First-principles data

formula & space group & theory & bulk modulus B [GPa] \\
\hline
orthorhombic B2 Mo1 Nb1 & Amm2, #38 & GGA-PBEsol & 302 \\